Calculated properties

## β-Ga2O3 [C2/m], Ca on Ga's site next to interstitial Li, charge +1, spin 1/2, on the Ga site with 6 O at a mean 2.00 Å, about C1 symmetry, nucleus: Li with 4 O at 1.74 to 2.26 Å and 3 Ga at 2.34 to 2.54 Å, part of the defect, 5.21 Å from the atom with the most spin
HSE results
A(⁷Li) principal value (smallest in magnitude): -0.19 MHz
intermediate-magnitude principal value of the ⁷Li hyperfine tensor: -0.20 MHz
⁷Li principal hyperfine coupling constant of largest magnitude: 0.38 MHz

## MgO [Fm-3m], Li on Mg's site next to a vacancy of O, charge 0, spin 1/2, about C4v symmetry, nucleus: Li with 5 O at 1.98 to 2.16 Å, part of the defect, 4.46 Å from the atom with the most spin
HSE results
A(⁷Li) principal value (smallest in magnitude): 4.67 MHz
intermediate-magnitude principal value of the ⁷Li hyperfine tensor: 4.67 MHz
⁷Li principal hyperfine coupling constant of largest magnitude: 10.1 MHz